DFT results

Sr₂Cr₂OSe₂F₂ (#139), at 12 GPa by r2SCAN => cell volume per atom 15.4 Å³/atom